Computed values

In3Se2S2 [C2/m], -1.5% biaxial strain in the (001) plane by PET-OMat-S (machine-learned potential) => E_strained − E_unstrained 2.962 meV/atom, mean biaxial stress (tension positive) -1.312 GPa
NiSnF6 [R-3], -2% uniaxial strain along [0001] by r²SCAN-L => net magnetization 0.25 μB/atom